Simulation summary

Within PBEsol, W4NiGaC2 (P-6m2) is found to have an elastic constant C44 of 108.9 GPa, a Poisson's ratio (Hill average) of 0.326, a longitudinal speed of sound in a polycrystal of 5.143 km/s, a transverse speed of sound in a polycrystal of 2.614 km/s and an elastic Debye temperature of 373.4 K.
Within r2SCAN, ZnSiPSb (Cc) (+1.5% biaxial strain in the (001) plane, other dimensions held) (remark: without LO-TO splitting) is found to have a highest zone-center phonon frequency of 439 cm-1.
Within AM05, Sr2YScNi4Zn2 (C222) is found to have a formation energy of -0.1 eV/atom.
Within HSE06, In2Si2O7 (C2/m) (+2% uniaxial strain parallel to [001]) is found to have a calculated band gap of 4.7 eV.
In6NP2As3 (P3m1) (-1% (0001) biaxial strain) was studied in r2SCAN, where its lowest optical phonon at the zone centre (negative if imaginary) equals 28.90 cm⁻¹.
Ag2ZnSiS2Se2 (C2) was studied in r2SCAN, where its volume equals 22 Å³/atom.
Within LDA, CoRh3O8 (R-3m) (remark: doubtful: it includes the strain energy of another functional's geometry) is found to have a formation energy of -1.1 eV/atom.
Within r²SCAN+D3(BJ), stannite CuZn2InS4 (I-42m) is found to have a calculated smallest direct gap of 1.260 eV.
Ba3Ca3Sr2Ta4O18 (P-6) was studied in r²SCAN+D3(BJ), where its volume equals 16 Å³/atom.
Within DD-RSH-CAM, ZnIn2GeO6 (R-3) is found to have a calculated band gap of 4.3 eV.
Cs2TlVSe4 (I-42m) (at 2 GPa) was studied in HSE06, where its calculated band gap equals 2.3 eV.
ZnAlPSe (R3m) was studied in r2SCAN, where its lattice constant a equals 3.921 Å, its lattice constant c equals 19.33 Å, its density equals 3.917 g/cm³ and its mean distance to the nearest neighbour equals 2.369 Å.
GeSbO2I (I4mm) was studied in r2SCAN, where its calculated band gap equals 1.6 eV.
ScInCdSe3 (Cmcm) was studied in PBEsol, where its lowest optical phonon at the zone centre (negative if imaginary) equals -29.26 cm⁻¹, its mean electronic relative permittivity equals 12.03 and its long-wavelength refractive index (mean over directions) equals 3.468.
Within HSE06+D3(BJ), HfTe2 (P63mc) (at 6 GPa) is found to have a density of states within about 0.2 eV of the Fermi level of 0.270 states/eV per atom.
Within r2SCAN, MgCN2 (R-3m) (+2% uniaxial strain parallel to [0001]) is found to have an energy relative to the unstrained cell of 4.972 meV/atom and a uniaxial stress, positive in tension of 7.531 GPa.
NaCaCdSb (F-43m) was studied in PBEsol, where its lowest optical phonon at the zone centre (negative if imaginary) equals 66.95 cm⁻¹, its mean lattice thermal conductivity at 300 K equals 0.904 W/(m K) and its mean lattice thermal conductivity at 300 K with a single isotope of each element equals 0.908 W/(m K).
Within r²SCAN+D3(BJ), orthorhombic Sb2Se3 (-1% (010) biaxial strain) is found to have a calculated smallest direct gap of 1.105 eV. Experiment gives unstrained Sb2Se3 (Pnma) a smallest direct gap of 1.22 eV.
Within HISS, CdZnSn2O6 (R3) (remark: doubtful) is found to have a hole mass (harmonic mean over directions) of 2.803 m_e.
Within PBEsol, PdCu4Bi (F-43m) (remark: without LO-TO splitting) is found to have a highest zone-center phonon frequency of 303 cm-1.
tetragonal zircon BiVO4 (+0.8% uniaxial strain parallel to [100]) was studied in LDA, where its calculated band gap equals 2.6 eV.
Within r2SCAN, Nb2Ta3V (R-3m) is found to have a volume of 18 Å³/atom.
Within PBEsol, Sc2Au3Zn (P-3m1) is found to have a density of states within about 0.2 eV of the Fermi level of 0.568 states/eV per atom, a Drude plasma energy (mean over directions) of 5.458 eV, a Drude plasma energy (in the basal plane) of 5.367 eV, a Drude plasma energy (along c) of 5.635 eV, a resistivity times mean free path, ρλ (mean over directions) of 10.17 10⁻¹⁶ Ω m² and a resistivity times mean free path, ρλ (in the basal plane) of 10.40 10⁻¹⁶ Ω m².
K2BiO3F (I4mm) was studied in r2SCAN, where its calculated smallest direct gap equals 0.733 eV.
Within vdW-DF2, Bi2VSbO8 (I-4) is found to have a formation energy of -1.8 eV/atom.
Y3AlSb4 (R3m) was studied in PBEsol, where its volume equals 37 Å³/atom.
Li3TaTe4 (P-43m) was studied in PET-OMat-S (machine-learned potential), where its lowest optical phonon at the zone centre (negative if imaginary) equals 31.07 cm⁻¹.
ScCdGaAl (Pmmm) (using the ScZnGaAl cell parameters) was studied in PBEsol, where its lowest optical phonon at the zone centre (negative if imaginary) equals 129.8 cm⁻¹.
HgTlInSnBr4 (Cm) was studied in r2SCAN (remark: without LO-TO splitting), where its highest zone-center phonon frequency equals 129 cm-1.
Within PET-OMat-S (machine-learned potential), ordered ScTe0.5Se1.5 (P1) (-3% (010) biaxial strain) is found to have a lowest optical phonon at the zone centre (negative if imaginary) of 39.22 cm⁻¹.
WRhPt (Imm2) was studied in HSE06, where its formation energy equals -0.4 eV/atom.
Within GW (G₀W₀@HSE06), SrMg3SnN4 (Cm) is found to have a calculated smallest direct gap of 2.506 eV.